formula  case  theory  remark  avg. phonon-defect relaxation rate 1/τ_def (f = 2 THz) [ns⁻¹]  avg. phonon-defect relaxation rate 1/τ_def (f = 3 THz) [ns⁻¹]  avg. phonon-defect relaxation rate 1/τ_def (f = 4 THz) [ns⁻¹]  avg. phonon-defect relaxation rate 1/τ_def (f = 6 THz) [ns⁻¹]  avg. phonon-defect relaxation rate 1/τ_def (f = 8 THz) [ns⁻¹]  avg. phonon-defect relaxation rate 1/τ_def (f = 12 THz) [ns⁻¹]
4H-carborundum  In on the C site, 4H polytype, hexagonal (h) C site, charge -1, no free-carrier scattering, 1e20 defects/cm³  HSE06 (partly with r²SCAN force constants) + T-matrix and Boltzmann transport  the same calculation in r2SCAN missed its lab check on dopants that give free carriers; the defect's scattering is probably a little low; from a small supercell, whose images affect the defect strongly  2.4  58  570  59  160  140